compound	method	remark	longest W-Cl bond length within the adsorbate [Å]
W(CH3)Cl5 adsorbed on W(110)	rev-vdW-DF2	some starts fell apart, so it may be short-lived	2.61